formula & symmetry & case & method & result \\
\hline
orthorhombic Pd3V2 & Cmcm, orthorhombic & - & PBEsol & volume 13.8 Å³ per atom \\
In2SnMoO8 & Cmmm & (010) surface, 10.4 Å film & HSE06 & ionization potential 8.00 eV \\